{"compound": "amorphous In-Ga-Zn oxide (In:Ga:Zn = 2:1:3)", "system": "O atom (bonded to 2 In and 1 Ga; 2.96 Å from the defect) at interstitial H (charge -1; as H on metal; nearest metals Zn at 1.7 Å, In at 1.9 Å, Zn at 2.9 Å, Zn at 3.4 Å and Ga at 3.5 Å)", "method": "DFT (r2SCAN)", "remark": "not checked against measurements; a learned potential made the glass; usually not the lowest form at this charge; includes a lasting rearrangement of the glass; without the cell's charged background, about 0.2 eV higher per unit of positive charge; with the core hole its sign may differ", "initial-state O 1s core-level binding energy shift relative to the O average in the defect-free film [eV]": -0.46, "defect-induced initial-state shift in the O 1s binding energy of the same atom [eV]": 0.16}
{"compound": "amorphous oxide with a metal composition of In:Ga:Zn = 1:1:2", "system": "O atom (bonded to 1 Ga and 2 Zn; 2.39 Å from the defect) at an O vacancy with one H 3.7 Å away (charge -1; as H on metal; the missing O was bonded to 2 Ga and 1 Zn; the metals nearest to the vacant site are Zn at 1.4 Å, In at 1.9 Å, Zn at 2.3 Å, Ga at 3.0 Å and Zn at 3.3 Å)", "method": "DFT (r2SCAN)", "remark": "not checked against measurements; a learned potential made the glass; metals trap two of the electrons, and in HSE06 such forms are almost never as stable as charge +1; without the cell's charged background, about 0.2 eV higher per unit of positive charge; with the core hole its sign may differ", "initial-state O 1s core-level binding energy shift relative to the O average in the defect-free film [eV]": -0.52, "defect-induced initial-state shift in the O 1s binding energy of the same atom [eV]": 0.21}
{"compound": "amorphous oxide with a metal composition of In:Ga:Zn = 10:1:1", "system": "O atom (bonded to 4 In; 3.08 Å from the defect) at interstitial H (charge +1; as a hydroxyl; nearest metals In at 2.4 Å, In at 2.6 Å, In at 2.7 Å, In at 2.8 Å and In at 3.1 Å)", "method": "DFT (r2SCAN)", "remark": "not checked against measurements; a learned potential made the glass; without the cell's charged background, about 0.2 eV higher per unit of positive charge; with the core hole its sign may differ", "initial-state O 1s core-level binding energy shift relative to the O average in the defect-free film [eV]": 0.34, "defect-induced initial-state shift in the O 1s binding energy of the same atom [eV]": 0.13}
{"compound": "amorphous gallium-zinc oxide (1:1 Ga:Zn)", "system": "O atom (bonded to 1 Ga and 2 Zn; 2.98 Å from the defect) at an O vacancy with one H 2.2 Å away (charge -1; as H on metal; the missing O was bonded to 1 Ga and 3 Zn; the metals nearest to the vacant site are Zn at 1.5 Å, Zn at 1.9 Å, Zn at 2.1 Å, Ga at 2.3 Å and Ga at 3.4 Å)", "method": "DFT (r2SCAN)", "remark": "not checked against measurements; a learned potential made the glass; the structure isn't a minimum in HSE06; metals trap two of the electrons; without the cell's charged background, about 0.2 eV higher per unit of positive charge; with the core hole its sign may differ", "initial-state O 1s core-level binding energy shift relative to the O average in the defect-free film [eV]": -0.50, "defect-induced initial-state shift in the O 1s binding energy of the same atom [eV]": -0.55}
{"compound": "amorphous indium-zinc oxide (1:3 In:Zn)", "system": "O atom (neighbours Zn at 1.95 Å (which has 4 O), Zn at 2.12 Å (4 O), In at 2.19 Å (5 O), In at 2.35 Å (6 O); 2.2 Å from the defect) at an O vacancy (charge +2; the missing O was bonded to 1 In and 4 Zn; nearest metals Zn at 2.0 Å, Zn at 2.1 Å, Zn at 2.3 Å, In at 2.4 Å and Zn at 3.0 Å)", "method": "DFT (r2SCAN)", "remark": "not checked against measurements; a learned potential made the glass; includes a lasting rearrangement of the glass; without the cell's charged background, about 0.2 eV higher per unit of positive charge; with the core hole its sign may differ", "initial-state O 1s core-level binding energy shift relative to the O average in the defect-free film [eV]": 0.21, "defect-induced initial-state shift in the O 1s binding energy of the same atom [eV]": 0.95}
{"compound": "amorphous gallium-zinc oxide (5:1 Ga:Zn)", "system": "O atom (bonded to 4 Ga; to 3 Ga without the defect; 2.53 Å from the defect) at an O vacancy with one H 2.4 Å away (charge -1; as H on metal; the missing O was bonded to 3 Ga; the metals nearest to the vacant site are Ga at 1.5 Å, Ga at 1.7 Å, Ga at 2.1 Å, Ga at 3.1 Å and Zn at 3.4 Å)", "method": "DFT (r2SCAN)", "remark": "not checked against measurements; a learned potential made the glass; metals trap two of the electrons; without the cell's charged background, about 0.2 eV higher per unit of positive charge; with the core hole its sign may differ", "initial-state O 1s core-level binding energy shift relative to the O average in the defect-free film [eV]": -0.14, "defect-induced initial-state shift in the O 1s binding energy of the same atom [eV]": -0.07}
{"compound": "amorphous oxide with a metal composition of In:Ga:Zn = 2:3:1", "system": "O atom (bonded to 1 In and 2 Ga; 3.38 Å from the defect) at an O vacancy holding one H (charge -1; as H on metal; the missing O was bonded to 2 In and 2 Ga; nearest metals In at 1.6 Å, In at 2.1 Å, Ga at 2.2 Å, Ga at 2.3 Å and Zn at 3.4 Å)", "method": "DFT (r2SCAN)", "remark": "not checked against measurements; a learned potential made the glass; metals trap two of the electrons, and in HSE06 such forms are almost never as stable as charge +1; without the cell's charged background, about 0.2 eV higher per unit of positive charge; with the core hole its sign may differ", "initial-state O 1s core-level binding energy shift relative to the O average in the defect-free film [eV]": 0.04, "defect-induced initial-state shift in the O 1s binding energy of the same atom [eV]": 0.06}
{"compound": "amorphous indium-gallium oxide (1:2 In:Ga)", "system": "O atom (bonded to 1 In and 2 Ga; 3.30 Å from the defect) at an O vacancy holding one H (charge +1; as H on metal; the missing O was bonded to 3 Ga; nearest metals Ga at 1.9 Å, Ga at 1.9 Å, Ga at 2.6 Å, In at 3.2 Å and Ga at 3.3 Å)", "method": "DFT (r2SCAN)", "remark": "not checked against measurements; a learned potential made the glass; without the cell's charged background, about 0.2 eV higher per unit of positive charge; with the core hole its sign may differ", "initial-state O 1s core-level binding energy shift relative to the O average in the defect-free film [eV]": 0.29, "defect-induced initial-state shift in the O 1s binding energy of the same atom [eV]": -0.13}
{"compound": "amorphous oxide with a metal composition of In:Ga:Zn = 1:4:1", "system": "O atom (neighbours Ga at 1.84 Å (which has 4 O), Ga at 1.86 Å (4 O), Zn at 2.01 Å (4 O); 2.18 Å from the defect) at an O vacancy (charge +2; the missing O was bonded to 2 Ga and 1 Zn; nearest metals Ga at 2.0 Å, Ga at 2.3 Å, Ga at 2.6 Å, Zn at 2.7 Å and In at 3.4 Å)", "method": "DFT (r2SCAN)", "remark": "not checked against measurements; a learned potential made the glass; includes a lasting rearrangement of the glass; without the cell's charged background, about 0.2 eV higher per unit of positive charge; with the core hole its sign may differ", "initial-state O 1s core-level binding energy shift relative to the O average in the defect-free film [eV]": 0.47, "defect-induced initial-state shift in the O 1s binding energy of the same atom [eV]": 0.58}
{"compound": "amorphous InGaZnO4", "system": "O atom (bonded to 1 In and 2 Ga; 3.49 Å from the defect) at interstitial H (charge +1; as a hydroxyl; nearest metals Ga at 2.5 Å, Ga at 2.5 Å, In at 2.8 Å, In at 2.8 Å and Ga at 3.2 Å)", "method": "DFT (r2SCAN)", "remark": "not checked against measurements; a learned potential made the glass; includes a lasting rearrangement of the glass; without the cell's charged background, about 0.2 eV higher per unit of positive charge; with the core hole its sign may differ", "initial-state O 1s core-level binding energy shift relative to the O average in the defect-free film [eV]": 0.27, "defect-induced initial-state shift in the O 1s binding energy of the same atom [eV]": -0.15}
{"compound": "amorphous gallium-zinc oxide (2:1 Ga:Zn)", "system": "O atom (bonded to 2 Ga; 1.65 Å from the defect) at interstitial H (charge +1; as a hydroxyl; nearest metals Zn at 2.3 Å, Ga at 2.4 Å, Zn at 2.5 Å, Ga at 2.7 Å and Ga at 3.2 Å)", "method": "DFT (r2SCAN)", "remark": "not checked against measurements; a learned potential made the glass; includes a lasting rearrangement of the glass; without the cell's charged background, about 0.2 eV higher per unit of positive charge; with the core hole its sign may differ", "initial-state O 1s core-level binding energy shift relative to the O average in the defect-free film [eV]": -0.47, "defect-induced initial-state shift in the O 1s binding energy of the same atom [eV]": 0.19}
{"compound": "amorphous Ga2O3", "system": "O atom (of a hydroxyl; neighbours Ga at 1.86 Å (which has 4 O), Ga at 1.95 Å (5 O); H at 1.009 Å; 1.01 Å from the defect) at an O vacancy holding two H (charge +2; as one H on metal and a hydroxyl; the missing O was bonded to 3 Ga; nearest metals Ga at 1.7 Å, Ga at 2.1 Å, Ga at 2.9 Å, Ga at 3.3 Å and Ga at 3.4 Å)", "method": "DFT (r2SCAN)", "remark": "not checked against measurements; a learned potential made the glass; without the cell's charged background, about 0.2 eV higher per unit of positive charge; with the core hole its sign may differ", "initial-state O 1s core-level binding energy shift relative to the O average in the defect-free film [eV]": 0.97, "defect-induced initial-state shift in the O 1s binding energy of the same atom [eV]": 2.06}